Computed values

compound, symmetry, system, theory, remark, result
MnAu4, I4/m, -, DFT-PBEsol, -, volume 16.4 Å3/atom
LaNiAlSb, "Pmn21, orthorhombic", -, SevenNet-l3i5 (machine-learned potential), -, Hill shear modulus 27.21 GPa; isotropic Young's modulus in the Voigt–Reuss–Hill (VRH) scheme 71.70 GPa; isotropic Poisson ratio (VRH) 0.317; polycrystalline longitudinal sound velocity 3.985 km/s; v_t (polycrystal) 2.062 km/s; θ_D from elastic constants 243.6 K
GeSiO2S2, C2, -, PBE0@PBE, -, calculated maximum gap around the Fermi energy 4.306 eV; calculated E_gap (HOMO-LUMO) 4.306 eV
Bi2InSbS2Te4, -, "point defect Bi_S^{×} (next to 3 Bi, 2 In and 1 Sb) in a sheet, 20-atom cell", DFT-r2SCAN, doubtful, net magnetic moment of the simulation cell (spin only) 0.110 μ_B; highest spin magnetic moment among all atomic sites 0.017 μ_B
YbMg2Sb2, "P-3m1, trigonal", "(0001) facet, 7.4 Å film", r²SCAN+D3(BJ), 4f levels left out, ionisation energy 4.04 eV
Ba4Zr2SnPbO12, "I4/mmm, tetragonal", -, revPBE, -, conduction-band effective mass 0.25 m0
NiFe, P-6m2, "(11-20) surface, 7.4 Å film", DFT-r2SCAN, -, highest spin magnetic moment among all atomic sites 3.125 μ_B
PtPdGe2, "Pmn21, orthorhombic", "(010) facet, 17.2 Å film", DFT (LDA), -, density of states N(E) averaged over approximately E_F ± 0.2 eV 0.386 states/eV per atom
ceria (CeO2), Fm-3m, "N substituting for O, 1 in 16", DFT-PBE, -, net magnetic moment of the simulation cell (spin only) 1 μ_B; highest spin magnetic moment among all atomic sites 0.415 μ_B
Ru2CoCuAl8, "P4/mmm, tetragonal", -, WC, -, heat of formation -0.39 eV/atom
alpha-quartz GeO2, P3121, "(0001) surface, 7.7 Å film", DFT-PBE, -, electron affinity χ 5.67 eV
Ti3MoN2, "Imm2, orthorhombic", "(010) facet, 6.2 Å film", DFT-PBEsol, -, surface energy γ 2.13 J m-2
VTaNbC3, "P3m1, trigonal", "point defect C_i^{×}, 24-atom cell, from the pure elements", DFT-PBE, doubtful: it includes the strain energy of another functional's geometry, formation enthalpy 5.24 eV
CoNiGe4, "R-3m, rhombohedral", "point defect Ge_Co^{×}, 24-atom cell, from the pure elements", PET-OMat-S (machine-learned potential), -, formation enthalpy 2.15 eV
Li2AuCd, Fm-3m, "Ag substituting for Cd, 1 in 8", DFT-PBEsol, -, substitution energy 0.18 eV
TiSi, Cmmm, "(010) surface, 10.3 Å film", DFT-PBEsol, -, mean nearest-neighbour distance 2.622 Å; geometric slab thickness excluding atomic radii 8.306 Å; shortest interatomic distance 2.621 Å
LiRhAl2, Fm-3m, "(110) surface, 6.4 Å film", DFT-PBE, -, workfunction 4.18 eV
CuNi2O4, "Fd-3m, cubic", "point defect V_Cu^{×}, 28-atom cell", DFT-PBEsol, -, density of states N(E) averaged over approximately E_F ± 0.4 eV 0.492 states/eV per atom; highest spin magnetic moment among all atomic sites 0.003 μ_B
MoHfS4, "P-6m2, hexagonal", "point defect Bi_S (next to 3 Mo), 25% Bi", DFT-PBEsol, -, density of states N(E) averaged over approximately E_F ± 0.4 eV 0.556 states/eV per atom
Ba2TiSnO6, P4mm, -, DFT-PBEsol, -, calculated maximum gap around the Fermi energy 2.530 eV; calculated E_gap (HOMO-LUMO) 2.530 eV
BiSb3Se3Te3, Pm, -, PET-OMat-S+D3(BJ) (machine-learned potential), without LO-TO splitting, highest optical phonon frequency at Γ 179 cm^-1
CoCu2, "Fm-3m, cubic", "(311) facet, 4.9 Å film", DFT-r2SCAN, -, density of states N(E) averaged over approximately E_F ± 0.2 eV 0.464 states/eV per atom; degree of spin polarisation around E_F -41.75 %; highest spin magnetic moment among all atomic sites 2.016 μ_B
ordered Ga0.5Al0.5N, "Cm, monoclinic", "point defect V_Ga^{×} (site 1 of 3), 36-atom cell, from the pure elements", DFT-PBEsol, -, formation enthalpy 7.67 eV
half-Heusler ZrPdSn, -, "point defect O_i^{×}, 24-atom cell, from the pure elements", MACE-MPA-0+D3(BJ) (machine-learned potential), doubtful, formation enthalpy -1.68 eV